With r²SCAN+rVV10, we obtain for an unsupported (011) nanosheet comprising 8 cationic layers of orthorhombic Pca21-ZrO₂ (polar axis c, in-plane lattice relaxed, with areas as cut, with 1 × (OH⁻ added on the positive face and H⁺ added on the negative face) per 38 Å² cell) (remark: not checked against measurements) an interplanar spacing of cation planes 7 and 8, indexed from the surface the polarization points toward of 1.638 Å.

With ωB97M-V//ωB97X-D3(BJ), we obtain for the gas-phase dissociation TiHCl3⁺ (rearranged) → TiCl3 + H⁺ (remark: not checked against measurements; unsure, as CCSD(T) disagrees) a ΔE of dissociation at 0 K of 6.53 eV.

With r²SCAN+rVV10, we obtain for a single Ru adatom on Cu(111) with Mo in a quarter of its top layer (remark: not checked against measurements; the adatom is metastable, as it's lower once it enters or rearranges the surface; it may sink or react before it hops; the program warned about an electronic state; the added element's arrangement is assumed) a hopping barrier along the easiest diffusion direction of 0.535 eV.

With r²SCAN+rVV10, we obtain for tetragonal (P42/nmc) ZrO₂:Sc with Sc at a cation-site fraction of 12.5% and compensating V_O at an O-site fraction of 3.12% (cell and ions relaxed to zero stress, single Zr₂₈Sc₄O₆₂ SQS cell) a mean Bader net atomic charge on scandium of 2.12 e, a mean Bader net atomic charge on zirconium of 2.69 e and a mean Bader net atomic charge on oxygen of -1.35 e.

With r2SCAN, we obtain for the antiphase boundary on (111) in Cu3Au in Pm-3m (with a shift of 1/2[1-10]) (remark: rough) an expansion normal to the fault plane of 0.03 Å.

With r²SCAN+rVV10, we obtain for antipolar orthorhombic (Pbca) ZrO2 with Ge on 6.25% of the cation sites, with the dopants filling adjacent cation planes in turn, normal to the polar phase's c axis (Zr₃₀Ge₂O₆₄ periodic cell, no epitaxial constraint, relaxed lattice) a mean Bader net atomic charge on germanium of 2.48 e, a mean Bader net atomic charge on zirconium of 2.69 e and a mean Bader net atomic charge on oxygen of -1.34 e.

Calculations on gaseous BMe2(dmp) (dmp: 3-dimethylaminopropyl) with PBE0-D3(BJ) yield a d_min(B-C), central atom to ligand of 1.620 Å, a longest B–C distance from central atom to ligand of 1.636 Å, a B-N bond length (central atom to ligand) of 1.704 Å, a partial charge on the central B from IAO population analysis of 0.17 e and a QTAIM charge on the central B of 1.94 e.

With rev-vdW-DF2, we obtain for the reaction Cu(iPr-amd)* → Cu(CH3CH(CH2)NC(CH3)NCH(CH3)CH3)* + H* on Al-terminated θ-CuAl2(001) precovered with 6.6 CH3 per nm² (1.83 nm² cell, iPr-amd: N,N'-diisopropylacetamidinate) (remark: this method missed its lab check on clean surfaces' barriers; the surface itself rearranges; the layer rearranges into a higher form than its reference, and a lower one may exist) an activation energy (E_a) relative to the adsorbed reactant state of 1.80 eV, an apparent activation barrier, referenced to the gas-phase reactant of -1.47 eV and a transition-state destabilization relative to the clean surface, both energies referenced to the gas (positive = less stable) of 1.39 eV.

Calculations on a knocked-on nitrogen atom in aluminum nitride in P6₃mc (wurtzite phase, PKA bonded to 4 Al, 192 atoms, T = 0 K, launched ~3° off [0001̄] and 3° off the vector to a bonded neighbor, aimed to miss the Al atom 1.9 Å ahead by 0.1 Å) with r²SCAN molecular dynamics yield a peak displacement of the struck atom (11.9 eV recoil) of 1.10 Å, a peak displacement of the struck atom (14.3 eV recoil) of 1.17 Å, a peak displacement of the struck atom (17.2 eV recoil) of 1.24 Å, a peak displacement of the struck atom (20.6 eV recoil) of 1.30 Å, a peak displacement of the struck atom (24.8 eV recoil) of 1.36 Å and a peak displacement of the struck atom (29.7 eV recoil) of 1.41 Å.

With r²SCAN on r²SCAN+rVV10 geometries, we obtain for the reaction Si-O + H2O → Si-OH + H-O of one molecule with one Si-O bond in amorphous SiO₂ (densified) (for one representative 1.61 Å Si–O bond, attacked Si coordinated by 4 O, leaving O by 2 Si, Si–O–Si angle 143°) (remark: not checked against measurements; the glass is a bond-switching model; other bonds change too) an E(pre-reaction complex) − E(empty glass) − E(free molecule) of 0.58 eV.

Calculations on one N2 molecule in amorphous silicon oxycarbide with 9% C and no H (modelled as Si42C10O64) with PBE0-D3(BJ) on r²SCAN+rVV10 geometries (remark: not checked against measurements; the glass is a bond-switching model; for the intact gas, which may also react with the glass) yield a solution energy at the most stable site (relative to the free gas, negative if bound, median of 5 cells) of -0.30 eV.

Calculations on the reaction PH3(g) → PH2* + H* (dissociative adsorption) at the two atoms of one dimer (bare Ge and bare Ge) on 2×1-reconstructed Si(001), otherwise H-terminated (2.36 nm² supercell) with transition-state theory on HSE06-D3(BJ)//r²SCAN+rVV10 (remark: r2SCAN+rVV10 missed its lab check on barriers) yield a log10 k_ads→TS (k in s⁻¹) at 800 °C of 8.7 and a log10 k_ads→TS (k in s⁻¹) at 1000 °C of 9.3.

With RPBE//rev-vdW-DF2, we obtain for Al(CH₃CH(CH₂)CH₃)Cl₂ fragment on the aluminum-terminated Al₃Ti(110) surface (remark: the same calculation in rev-vdW-DF2 missed its lab check on binding energies) a harmonic ΔG_ads at 200 °C, 10 Pa of 0.62 eV, a harmonic ΔG_ads at 300 °C, 10 Pa of 0.90 eV and a harmonic ΔG_ads at 400 °C, 10 Pa of 1.18 eV.

Calculations on gaseous Ni(OH) (name: hydroxonickel) with binary-encounter-Bethe (BEB) theory on Hartree-Fock orbitals with an ωB97M-V threshold (remark: not checked against measurements; Hartree-Fock's electronic state may differ from DFT's) yield an ionization rate constant K_iz for Maxwellian electrons at T_e = 2 eV of 2.5e-16 m³/s, an ionization rate constant K_iz for Maxwellian electrons at T_e = 3 eV of 1.6e-15 m³/s, an ionization rate constant K_iz for Maxwellian electrons at T_e = 5 eV of 8.1e-15 m³/s and an ionization rate constant K_iz for Maxwellian electrons at T_e = 10 eV of 3.6e-14 m³/s.

With ωB97M-V//ωB97X-D3(BJ), we obtain for loss of Cl⁻ from gaseous MoF₂Cl⁻ to give MoF₂ (remark: not checked against measurements) a ΔE of dissociation at 0 K of 2.27 eV.

Calculations on a Ga atom (bonded to 4 O; 3.24 Å from the defect) at an O vacancy holding one H (charge -1; as H on metal; the missing O was bonded to 2 In, 1 Ga and 1 Zn; nearest metals In at 1.6 Å, In at 2.0 Å, Zn at 2.2 Å, Ga at 3.3 Å and Ga at 3.4 Å) in glassy InGaZnO₄ with HSE06 on r²SCAN geometries (remark: such values missed their lab check; a learned potential made the glass; metals trap two of the electrons, and in HSE06 such forms are almost never as stable as charge +1) yield a C_Q (e²qQ/h) of ⁷¹Ga of 26.0 MHz.

Calculations on [SnCl₃(OH)₃]²⁻(aq) + Cl⁻(aq) + H⁺(aq) ⇌ [SnCl₄(OH)₂]²⁻(aq) + H₂O with ωB97M-V/SMD//B3LYP-D4 with 12 explicit outer waters plus a DLPNO-CCSD(T) correction found without them (remark: not checked against measurements, and ωB97M-V/SMD's mean absolute error on binding constants is 1.8 log units) yield a log_10 K (25 °C) of 2.6.

With PBEsol, we obtain for iron in Im3̄m (tensile loading in the [111] direction, uniaxial stress state) a Young's modulus E in the linear elastic regime of 335 GPa.

With r²SCAN+rVV10, we obtain for a bilayer of α-In2Se3-type Ga2S3 (fourfold side down) in AbBcA AbBcA stacking (stacking sequence read from the bottom up, capital letters denote anions) (remark: not checked against measurements) an energy relative to AbBcA BcCaB stacking of 69.76 meV per unit cell, a vertical distance between the nearest atomic planes of adjacent layers of 3.808 Å and a dipole potential step (upper vacuum relative to lower vacuum) of -3167.9 mV.

With r²SCAN-D4//ωB97X-D3(BJ), we obtain for electron-induced heterolytic cleavage of gas-phase TaS into the Ta cation and the S anion (remark: not checked against measurements; a ground state's spin is unsure; an atom's spin-orbit lowering may be too small) a thermochemical reaction threshold ΔE(0 K) of 10.68 eV.

With DD-PBE0 + transition-state theory with r²SCAN prefactors, we obtain for O-site vacancy in amorphous quaternary In–Ga–Zn–O, In:Ga:Zn = 1:2:1 (site average) (remark: a learned potential made the glass; not checked against measurements; in r2SCAN it would probably ionise first at most sites; a larger cell would probably lower r2SCAN's barrier at some sites) a log10 of the vacancy jump rate in Hz at 100 °C, lowest-barrier jump, charge state 0 of -11.2, a log10 of the vacancy jump rate in Hz at 250 °C, lowest-barrier jump, charge state 0 of -4.0 and a log10 of the vacancy jump rate in Hz at 400 °C, lowest-barrier jump, charge state 0 of 0.0.

Calculations on CH₃CNCH_ad → CH₃CNC_ad + H_ad on δ-Ni₂Si (100) (Ni-terminated, axes b < a < c) with rev-vdW-DF2 (remark: this method missed its lab check) yield an activation energy (E_a) relative to the adsorbed reactant state of 0.58 eV.

Calculations on the reaction CH2CHCCH* + O* → CHCHCCH* + OH* on Rh(211) with optB88-vdW//rev-vdW-DF2 (remark: not checked against measurements) yield a Δ_rE for separately adsorbed species of -0.09 eV.

Calculations on a SrTiO₃/BaTiO₃ superlattice (perovskite structure, (111) orientation) (R3m symmetry, alternating blocks of 1 and 3 cation planes, mechanically free) with HSE06 on r²SCAN+rVV10 geometries (remark: not checked against measurements) yield a theoretical energy gap of 3.74 eV.

With optB86b-vdW on r²SCAN geometries, we obtain for Co on Zr's site in ZrB2 in P6/mmm (rich limits set by the pure elements or spontaneous vacancies, ignoring other compounds) (remark: not checked against measurements; may not be converged with the cell's size) an E_sol(Co), Zr-rich, μ_Co = E_bulk(Co) of 4.73 eV and an E_sol(Co), B-rich, μ_Co = E_bulk(Co) of 1.58 eV.

Calculations on the gas-phase electron-impact dissociative ionization e + SnFBr₃ → SnBr₃⁺ + F + 2e with CCSD(T)//ωB97X-D3(BJ) (remark: not checked against measurements) yield a thermochemical reaction threshold ΔE(0 K) of 12.85 eV.

Calculations on Ta at the coincidence interface of Ru(0001) with Al-terminated α-Al2O3(0001) (solute coverage 1 atom per 0.76 nm², 3:1 coincidence cell, 30° rotation, Al₂O₃ strained -1.6% and -1.6%) with PBEsol (remark: not checked against measurements; an idealized interface, with no sites tried inside the Al2O3; the cell's two interfaces act on each other across the thin layer; a lower structure may exist; a lower, rearranged form isn't counted) yield an E_seg at the most favorable segregation site, relative to a substitutional site in bulk Ru (negative if bound) of -0.40 eV.

With ωB97M-V//ωB97X-D3(BJ), we obtain for gaseous C2F3 (name: trifluorovinyl radical) (remark: not checked against measurements) an IE_v of 10.40 eV, a vertical electron affinity EA_v of 1.63 eV and an anion VDE of 3.10 eV.

With RPBE//r²SCAN+rVV10, we obtain for the ligand transfer Cl* + HCOOH → HCOO* + HCl, which hands HCOO to a top Zn atom (originally bonded to 4 Cl) on δ-ZnCl2(100) (1.82 nm² cell) (remark: not checked against measurements) an E_ads before reaction (negative = bound) of 0.11 eV, a reaction energy from the separated reactants to the separated products of 0.49 eV, a reaction energy before product desorption, relative to the separated reactants of 0.46 eV and an energy to desorb the gaseous product of 0.03 eV.

Calculations on the aqueous cleavage of the Sn-O bond of Sn(OH)3-OZn(OH)(H2O)2 (a cluster model of an oxide of In, Ga, Zn or Sn, such as IGZO or ITO) by HF2⁻ (extra explicit waters: 3, etchant: 1 M, path: new group binds to the metal first) with ωB97M-V/C-PCM//B3LYP-D4 (remark: this method missed its lab check; in ωB97M-V/SMD it lies below a neighboring minimum, so is no barrier from that side; includes the metal's uptake of water; the metal may hold too few waters; forms with a further bridge, which can be much lower, were left out) yield a G(TS2) − G(separated reactants) for H transfer at 25 °C of -84.4 kJ/mol.

With RPBE, we obtain for Hf impurity at the coincidence-matched Cu(111)/Ta(110) (bcc) heterointerface (Γ = 1/0.78 atoms/nm², 14:10 interface supercell, twisted by 10.2°, Ta lattice strained 3.1% and -2.7%) (remark: the same calculation in r2SCAN missed its lab check; an idealized interface, with no sites tried inside the Ta; the conductor would break within itself first) a Rice-Wang strengthening energy per solute atom (positive = strengthening, negative = embrittling), solute remaining on the Cu surface of 0.27 eV.

Calculations on the P–vacancy complex (P_Si–V_Si) in 4H-silicon carbide (4H polytype, charge -3, on the Si site with 4 C at 1.88 to 1.89 Å and the Si site with 4 C at 1.89 to 1.90 Å) with r2SCAN (remark: such values missed their lab check) yield a mean initial-state Si 2p binding energy shift of 2 atoms at 3.4 Å from the defect centre, relative to the pristine crystal of -1.55 eV, a C 1s XPS binding energy shift from the pristine host (initial-state approximation, one atom 3.4 Å away from the defect center) of -2.70 eV and a mean initial-state Si 2p binding energy shift of 2 atoms at 4.0 Å from the defect centre, relative to the pristine crystal of -1.53 eV.